We ran r²SCAN+rVV10 on r²SCAN geometries on one impact of a neutral 5 eV H atom on H/Si(100)-(2×1) (two H per dimer, one on each atom) (normal incidence aimed 1.92 Å from one Si and 0.14 Å from another, these lying 1.2 Å and 2.5 Å below the top respectively, slab at 0 K, at F_max on the projectile) (remark: not checked against measurements; one trajectory, not a mean) and found that its relative potential energy (reference: substrate at rest, projectile far from the surface) is 4.55 eV.